Co7Ge (Pmm2), interstitial Ne; r²SCAN; relaxation volume of one Ne interstitial: 21.5 Å^3; total magnetic moment of the cell with one extra Ne atom relative to the pristine cell: 1.49 Bohr magnetons